HSE06 on r2SCAN+rVV10 geometries run on 6-layer WSe2 with the layer registry AbA/BcB/CaC/BcB/AbA/BcB, stacking written from the bottom layer up, anion sites capitalized (remark: not checked against measurements) finished: layer-projected weight of the valence band maximum (VBM) on layer 6 from the bottom = 1 %, CB edge position (0.56 of the way from the zone centre to K) vs. top vacuum level = -3.608 eV, contribution of layer 1 from the bottom to the conduction band minimum = 5 %, contribution of layer 2 from the bottom to the conduction band minimum = 12 %, contribution of layer 3 from the bottom to the conduction band minimum = 17 %, contribution of layer 4 from the bottom to the conduction band minimum = 27 %